DFT results

DFT-PBEsol run on ordered W0.75Mo0.25Si2 (No. 65), neutral O at an interstitial site (O(i)), cell size N_atoms = 24 finished: DOS within ~0.4 eV of EF = 0.168 states/eV per atom
DFT-r2SCAN run on GaFe4Sc (No. 216) finished: DOS within ~0.4 eV of EF = 0.773 states/eV per atom, electron spin polarization in an energy window around EF = -35.73 %, largest atomic spin magnetic moment = 2.559 Bohr magnetons
DFT-PBEsol run on rhombohedral lanthanum ferrite (No. 167) finished: DOS within ~0.4 eV of EF = 0.557 states/eV per atom, electron spin polarization in an energy window around EF = -62.97 %, largest atomic spin magnetic moment = 2.592 Bohr magnetons [observed: LaFeO3 (Pnma): ordered moment = 4.6 μB (for Fe)]
WC run on body-centered cubic tungsten finished: DOS within ~0.4 eV of EF = 0.545 states/eV per atom